DFT results

PBE+U gives HfSiO4 [P-3m1] a hole effective mass (harmonic mean over directions) of 1.374 m_e. LAK predicts that GeSi$_5$N$_8$ [Pm, no. 6] has a hole effective mass (harmonic mean over directions) of 1.103 m_e. r2SCAN+rVV10 predicts that cubic LaAlO$_3$ [Pm$\bar{3}$m, no. 221] (+2.4% biaxial strain in the (001) plane, other dimensions held) (remark: doubtful) has a hole effective mass (harmonic mean over directions) of 0.922 m_e. PBEsol predicts that ZrO2 [P42/nmc] (+3.6% uniaxial strain along [110]) has a hole effective mass (harmonic mean over directions) of 1.342 m_e, a strain energy per atom of 17.91 meV/atom and a uniaxial stress σ (positive in tension) of 14.61 GPa. GFN1-xTB (tight binding) gives Si$_2$CGe [I$\bar{4}$2d, no. 122] (+2% biaxial strain in the (001) plane, other dimensions held) (remark: doubtful) a hole effective mass (harmonic mean over directions) of 0.609 m_e. r²SCAN predicts that Li$_2$SO$_4$ [Fddd, no. 70] (remark: doubtful) has a hole effective mass (harmonic mean over directions) of 4.564 m_e. LDA gives Sn$_3$SO$_6$ [P2$_1$/m, no. 11] (remark: doubtful) a hole effective mass (harmonic mean over directions) of 1.497 m_e. PBE predicts that ScSi2NbO8 [I-4m2] (+3.6% biaxial strain in the (001) plane) has a hole effective mass (harmonic mean over directions) of 2.253 m_e, a strain energy per atom of 25.79 meV/atom and a mean in-plane normal stress in the tension-positive convention of 10.03 GPa. PBE predicts that Zn$_2$InGaO$_5$ [P6$_3$/mmc, no. 194] (+1.5% biaxial strain in the (0001) plane) (remark: doubtful) has a hole effective mass (harmonic mean over directions) of 2.977 m_e. PBE gives YSc2InN4 [P4mm] (at 5 GPa) a hole effective mass (harmonic mean over directions) of 0.392 m_e. BLYP gives YTaO$_4$ [P$\bar{4}$m2, no. 115] a hole effective mass (harmonic mean over directions) of 1.343 m_e. r²SCAN gives Tl3AsSe2S [Cm] a hole effective mass (harmonic mean over directions) of 0.445 m_e. rev-vdW-DF2 gives Mo$_3$WTe$_8$ [Imm2, no. 44] (remark: doubtful) a hole effective mass (harmonic mean over directions) of 1.525 m_e. SCAN gives SrNbAsO$_6$ [P312, no. 149] a hole effective mass (harmonic mean over directions) of 5.776 m_e. r²SCAN gives GeSnO$_4$ [P$\bar{6}$m2, no. 187] (remark: doubtful) a hole effective mass (harmonic mean over directions) of 5.023 m_e. TASK gives CuAu-ordered AlGaAs2 [P-4m2] a hole effective mass (harmonic mean over directions) of 0.219 m_e.